{"formula": "Mo(110) with half a monolayer of O adsorbed at three-fold hollows in a (2×1) pattern", "case": "surface Mo atom (bonded to O and 10 Mo, and to O of the adsorbate; 1.1 Å below the adsorbate-free surface's top heavy atom; one of 2 alike) beside intact adsorbed OH, coverage 0.89 per nm²", "xc": "r2SCAN on r2SCAN+rVV10 geometries", "ground-state q_Bader(Mo) [e]": 0.55, "QTAIM charge of Mo in the presence of the core hole, including the hole's charge [e]": 0.11, "initial-state Mo 3d5/2 CLS range over like atoms (max − min) [eV]": 0.05}